Computed values

r2SCAN+U+rVV10 run on Co(H₂PO₂)Cl·H₂O in #61 finished: hole density of states mass = 7.9 m_e, effective density of valence states at 300 K = 5.6e+20 per cm³, distance to the next valence band of its spin = 0.00 eV
r2SCAN meta-GGA run on Bi₂SeO₁₀Te₂ in #15 finished: elastic constant (C44) = 27.1 GPa, elastic constant (C55) = 28.3 GPa, elastic constant (C66) = 15.1 GPa, elastic constant (C15) = 2.2 GPa, elastic constant (C25) = -6.0 GPa, elastic constant (C35) = 5.9 GPa
r2SCAN meta-GGA run on Pd₃NiTiHf₂As₄ in #6 finished: plasma frequency = 0.82 eV, rms Fermi velocity = 1.98 ×10⁵ m/s, resistivity times mean free path = 157 ×10⁻¹⁶ Ω m², lowest plasma frequency = 0.44 eV, highest plasma frequency = 1.10 eV, resistivity times mean free path along best axis = 85.3 ×10⁻¹⁶ Ω m²
r2SCAN meta-GGA run on Co₇Fe in #65 finished: interband ε2 (0.5 eV) = 56, interband ε2 (0.75 eV) = 37, interband ε2 (1 eV) = 26, interband ε2 (1.25 eV) = 22, interband ε2 (1.5 eV) = 21, interband ε2 (2 eV) = 22
r2SCAN meta-GGA run on Cu₆La₅ in #65 finished: states at the Fermi level per eV per atom of its element (La 5d) = 1.08, states at the Fermi level per eV per atom of its element (La 4f) = 0.11, states at the Fermi level per eV per atom of its element (Cu 3d) = 0.063
r2SCAN meta-GGA run on CrN in Cmcm finished: elastic constant (C11) = 451 GPa, elastic constant (C12) = 128 GPa, elastic constant (C13) = 148 GPa, elastic constant (C22) = 467 GPa, elastic constant (C23) = 149 GPa, elastic constant (C33) = 653 GPa
r2SCAN meta-GGA run on ScTi9N9 in P-1 finished: mean Bader basin volume (Sc) = 8.1 Å³, mean Bader basin volume (Ti) = 8.9 Å³, mean Bader basin volume (N) = 11.6 Å³
r2SCAN meta-GGA run on La2RuAuC in P4/mmm finished: shear modulus = 37.9 GPa, Young's modulus = 101 GPa, Poisson ratio = 0.34, density = 8.80 g/cm³, hydrostatic bulk modulus = 98.6 GPa, universal anisotropy index = 4.1